Computed values

We ran MS-B86bl on MnPtGe (11-20) [P-6m2, no. 187] (d<sub>slab</sub> = 10.6 Å) and found that its density of states within about 0.2 eV of the Fermi level is 0.501 states/eV per atom, its spin polarisation near the Fermi level is -24.86 % and its largest spin moment on one atom is 3.946 μB.
When neutral interstitial Cu (Cu<sub>i</sub>) in La<sub>4</sub>Pt<sub>3</sub>Cu [Pmm2, no. 25] (32-atom supercell) is calculated with DFT (r2SCAN), the density of states within about 0.4 eV of the Fermi level is 0.732 states/eV per atom.
We ran HSE12s on Ca3Pd2In3Ge [P-62m] and found that its calculated band gap is 0.00 eV.
When Y<sub>3</sub>MnAl<sub>3</sub>Ge<sub>2</sub> [P-62m, no. 189] is calculated with TM, the density of states within about 0.4 eV of the Fermi level is 0.460 states/eV per atom, the spin polarisation near the Fermi level is -41.99 % and the largest spin moment on one atom is 2.135 μB.
When a neutral Ti vacancy (VTi) (site 1 of 2) in Ti<sub>3</sub>Ir<sub>2</sub>NiInAl<sub>2</sub> [Amm2, no. 38] (supercell size: 27 atoms, reference: pure elements) is calculated with PET-OMat-S (machine-learned potential), the formation energy is 2.81 eV.
We ran DFT-PBEsol on Ga replacing Sn (GaSn) in La<sub>3</sub>Ir<sub>2</sub>PtSn<sub>3</sub> [P31m, no. 157] (1-in-9 replacement) and found that its density of states within about 0.4 eV of the Fermi level is 0.515 states/eV per atom.
We ran vdW-DF-C09 on a free-standing 2D crystal of Ga<sub>2</sub>SeS [R3m, no. 160] (3-layer-thick film) (remark: doubtful) and found that its electron affinity is 3.69 eV.
When Ag replacing Pb (AgPb) (site 2 of 3) in Pb<sub>6</sub>CdTe<sub>7</sub> [I4/mmm, no. 139] (1-in-12 replacement) is calculated with hybrid DFT (HSE06), the calculated gap between filled and empty levels is 0.000 eV.
We ran DFT (r2SCAN) on a neutral Y-on-Pt antisite defect (YPt) (site 4 of 4) in CaY<sub>3</sub>Pt<sub>8</sub> [P3m1, no. 156] (supercell size: 36 atoms, reference: pure elements) and found that its formation energy is 1.02 eV.
When InAl2P2As [P63mc] is calculated with PBEsol+D3, the mean electron effective mass is 0.30 m_e.
We ran DFT-PBEsol on Cs2BaCd2Se4 [C2/m] (remark: doubtful) and found that its hole mass (harmonic mean over directions) is 1.167 m_e.
When Pd<sub>2</sub>Se<sub>3</sub> (0001) [R-3c, no. 167] (d<sub>slab</sub> = 5.5 Å) is calculated with DFT-PBEsol, the calculated band gap is 0.00 eV.